amorphous gallium zinc oxide with an atomic Ga:Zn ratio of 1:5, Zn atom (bonded to 4 O; 3.76 Å from the defect) at an O vacancy with one H 2.6 Å away (charge -1; as H on metal; the missing O was bonded to 1 Ga and 2 Zn; the metals nearest to the vacant site are Zn at 1.4 Å, Zn at 1.5 Å, Zn at 1.8 Å, Ga at 2.5 Å and Zn at 2.9 Å) by r2SCAN (remark: such values missed their lab check; a learned potential made the glass; it may ionize in a larger cell; metals trap two of the electrons, and in HSE06 such forms are almost never as stable as charge +1) => quadrupole coupling C_Q of ⁶⁷Zn 13.1 MHz, field-gradient asymmetry η 0.35
amorphous gallium zinc oxide with an atomic Ga:Zn ratio of 1:2, Zn atom (bonded to 2 O and 1 H; to 4 O without the defect; 1.32 Å from the defect) at an O vacancy holding one H (charge -1; as H on metal; the missing O was bonded to 1 Ga and 3 Zn; nearest metals Zn at 1.3 Å, Ga at 1.7 Å, Zn at 2.0 Å, Zn at 2.1 Å and Zn at 3.2 Å) by LAK on r2SCAN geometries (remark: such values missed their lab check; a learned potential made the glass; it may ionize in a larger cell; metals trap two of the electrons, and in HSE06 such forms are almost never as stable as charge +1) => quadrupole coupling C_Q of ⁶⁷Zn 13.8 MHz